Calculated properties

GGA-PBE predicts that the Fe-Pt-Mn compound Fe2PtMn (I4/mmm) (remark: not the ground state) has a density of states within about 0.2 eV of the Fermi level of 0.743 states/eV per atom, a mean Fermi velocity of 3.820 10⁵ m/s, a spin polarisation near the Fermi level of -38.24 % and a largest spin moment on one atom of 3.589 μB.
r²SCAN gives the Fe-Pt-Pd-Ni compound FePtPdNi (Pmmm) a density of states within about 0.2 eV of the Fermi level of 0.601 states/eV per atom, a mean Fermi velocity of 4.170 10⁵ m/s, a spin polarisation near the Fermi level of -58.69 % and a largest spin moment on one atom of 3.403 μB.